W2Au3P5 [No. 6], ISPIN = 1 / r²SCAN+rVV10 / ΔEf -0.21 eV per atom
MnCoGe2 [P21/m] / DFT (r2SCAN) / ΔEf -0.05 eV per atom
Bi2Se3 [No. 12] / r²SCAN+D4 / ΔEf -0.41 eV per atom [experiment: Bi2Se3 (R-3m): formation enthalpy = -145.5 kJ/mol (298.15 K)]
Ba3BiSnO4 [Aem2] / DFT (r2SCAN) / ΔEf -2.22 eV per atom
ZnSc2CrO6 [No. 15] / r²SCAN+U / ΔEf -2.73 eV per atom
Zn2MnSnO6 [No. 74] / r²SCAN+U+rVV10 / ΔEf -1.81 eV per atom
MgSb2SiTe6 [No. 2], ISPIN = 1 / r²SCAN+rVV10 / ΔEf -0.27 eV per atom
Mn4AlW2SiO12 [P-1] / r²SCAN+U / ΔEf -2.30 eV per atom
CoSi [No. 14] / DFT (r2SCAN) / ΔEf -0.46 eV per atom [experiment: CoSi (FeSi type, P213): formation enthalpy = -24 kcal/mol]
Y2FeNi9 [Immm] / DFT (r2SCAN) / ΔEf -0.28 eV per atom
TcBO4 [No. 141] / DFT (r2SCAN) / ΔEf -1.71 eV per atom
LaTh3Fe8Ge8 [No. 123] / DFT (r2SCAN) / ΔEf -0.43 eV per atom
GaP3N6 [No. 15] / r²SCAN+rVV10 / ΔEf -0.59 eV per atom
AgMgZnInTe4 [No. 82] / r²SCAN+rVV10 / ΔEf -0.54 eV per atom
Ge3MoO6 [No. 31] / r²SCAN+U / ΔEf -1.67 eV per atom
Th2TcCo3 [R-3m], no spin / DFT (r2SCAN) / ΔEf 0.03 eV per atom